Calculated properties

We ran ωB97X-D3(BJ) on gaseous Fe(CO)2(NO)2 (name: dicarbonyldinitrosyliron) and found that its Hirshfeld charge on the Fe atom is 0.09 e, its Hirshfeld charge on each carbonyl ligand is 0.06 e and its Hirshfeld charge on each nitrosyl ligand is -0.10 e.

We ran ωB97X-D3(BJ) on gaseous FeI(CO)3⁺ (quintet, cation of: tricarbonyliodoiron) (remark: a ground state's spin is unsure) and found that its Hirshfeld charge on the Fe atom is 0.32 e, its Hirshfeld charge on the I atom is -0.01 e, its least positive Hirshfeld charge on one carbonyl ligand is 0.21 e, its most positive Hirshfeld charge on one carbonyl ligand is 0.24 e, its Hirshfeld spin population on the Fe atom is 3.46 and its Hirshfeld spin population on the I atom is 0.37.

We ran ωB97X-D3(BJ) on gaseous FeBr(CO)4⁺ (singlet, cation of: bromotetracarbonyliron) (remark: a ground state's spin is unsure) and found that its Hirshfeld charge on the Fe atom is 0.15 e, its Hirshfeld charge on the Br atom is -0.01 e, its least positive Hirshfeld charge on one carbonyl ligand is 0.21 e and its most positive Hirshfeld charge on one carbonyl ligand is 0.22 e.

When gaseous FeCl2(CO)2 (name: dicarbonyldichloroiron) is calculated with ωB97X-D3(BJ), the Hirshfeld charge on the Fe atom is 0.27 e, the Hirshfeld charge on each Cl atom is -0.29 e, the Hirshfeld charge on each carbonyl ligand is 0.16 e, the Hirshfeld spin population on the Fe atom is 3.55, the Hirshfeld spin population on each Cl atom is 0.19 and the Hirshfeld spin population on each carbonyl ligand is 0.04.

When gaseous FeCl2(CO)4⁻ (doublet, anion of: tetracarbonyldichloroiron) is calculated with ωB97X-D3(BJ), the Hirshfeld charge on the Fe atom is -0.08 e, the Hirshfeld charge on each Cl atom is -0.51 e, the Hirshfeld charge on each carbonyl ligand is 0.02 e, the Hirshfeld spin population on the Fe atom is 0.99, the Hirshfeld spin population on each Cl atom is 0.08 and the Hirshfeld spin population on each carbonyl ligand is -0.03.

When gaseous FeS⁺ (sextet, cation of: iron monosulfide) is calculated with ωB97X-D3(BJ) (remark: a ground state's spin is unsure), the Hirshfeld charge on the Fe atom is 0.87 e, the Hirshfeld charge on the S atom is 0.13 e, the Hirshfeld spin population on the Fe atom is 3.72 and the Hirshfeld spin population on the S atom is 1.28.

When gaseous FeCl2(CO)⁻ (quartet, anion of: carbonyldichloroiron) is calculated with ωB97X-D3(BJ), the Hirshfeld charge on the Fe atom is 0.14 e, the Hirshfeld charge on each Cl atom is -0.46 e, the Hirshfeld charge on the carbonyl ligand is -0.23 e, the Hirshfeld spin population on the Fe atom is 3.10, the Hirshfeld spin population on each Cl atom is 0.08 and the Hirshfeld spin population on the carbonyl ligand is -0.27.

When gaseous Fe(CO)4(OH2) (name: aquatetracarbonyliron) is calculated with ωB97X-D3(BJ), the Hirshfeld charge on the Fe atom is -0.07 e, the least positive Hirshfeld charge on one carbonyl ligand is -0.08 e, the most positive Hirshfeld charge on one carbonyl ligand is 0.00 e and the Hirshfeld charge on the aqua ligand is 0.26 e.

When gaseous Fe(CO)3(NCMe)⁻ (doublet, anion of: (acetonitrile)tricarbonyliron) is calculated with ωB97X-D3(BJ), the Hirshfeld charge on the Fe atom is -0.15 e, the least positive Hirshfeld charge on one carbonyl ligand is -0.31 e, the most positive Hirshfeld charge on one carbonyl ligand is -0.26 e, the Hirshfeld charge on the acetonitrile ligand is 0.03 e, the Hirshfeld spin population on the Fe atom is 1.01 and the lowest Hirshfeld spin population on one carbonyl ligand is -0.03.

We ran ωB97X-D3(BJ) on gaseous FeOF2⁻ (sextet, anion of: difluorooxoiron) and found that its Hirshfeld charge on the Fe atom is 0.42 e, its Hirshfeld charge on the O atom is -0.57 e, its Hirshfeld charge on each F atom is -0.42 e, its Hirshfeld spin population on the Fe atom is 4.05, its Hirshfeld spin population on the O atom is 0.68 and its Hirshfeld spin population on each F atom is 0.14.

When gaseous FeCl3⁻ (quintet, anion of: iron trichloride) is calculated with ωB97X-D3(BJ), the Hirshfeld charge on the Fe atom is 0.21 e, the Hirshfeld charge on each Cl atom is -0.40 e, the Hirshfeld spin population on the Fe atom is 3.61 and the Hirshfeld spin population on each Cl atom is 0.13.

When gaseous FeOF2⁺ (quartet, cation of: difluorooxoiron) is calculated with ωB97X-D3(BJ) (remark: a ground state's spin is unsure), the Hirshfeld charge on the Fe atom is 1.01 e, the Hirshfeld charge on the O atom is 0.12 e, the Hirshfeld charge on each F atom is -0.07 e, the Hirshfeld spin population on the Fe atom is 3.19, the Hirshfeld spin population on the O atom is -0.67 and the Hirshfeld spin population on each F atom is 0.24.

When gaseous FeI(CO)3⁻ (triplet, anion of: tricarbonyliodoiron) is calculated with ωB97X-D3(BJ) (remark: a ground state's spin is unsure), the Hirshfeld charge on the Fe atom is -0.10 e, the Hirshfeld charge on the I atom is -0.43 e, the Hirshfeld charge on each carbonyl ligand is -0.16 e, the Hirshfeld spin population on the Fe atom is 1.95, the Hirshfeld spin population on the I atom is 0.12 and the Hirshfeld spin population on each carbonyl ligand is -0.03.

We ran ωB97X-D3(BJ) on gaseous Fe(PF3)3⁺ (quartet, cation of: tris(trifluorophosphine)iron) and found that its Hirshfeld charge on the Fe atom is 0.16 e, its Hirshfeld charge on each trifluorophosphine ligand is 0.28 e, its Hirshfeld spin population on the Fe atom is 2.85 and its Hirshfeld spin population on each trifluorophosphine ligand is 0.05.

We ran ωB97X-D3(BJ) on gaseous FeS2 (name: iron disulfide) (remark: a ground state's spin is unsure) and found that its Hirshfeld charge on the Fe atom is 0.38 e, its Hirshfeld charge on each S atom is -0.19 e, its Hirshfeld spin population on the Fe atom is 3.47 and its Hirshfeld spin population on each S atom is -0.73.

We ran ωB97X-D3(BJ) on gaseous FeS (name: iron monosulfide) and found that its Hirshfeld charge on the Fe atom is 0.42 e, its Hirshfeld charge on the S atom is -0.42 e, its Hirshfeld spin population on the Fe atom is 3.56 and its Hirshfeld spin population on the S atom is 0.44.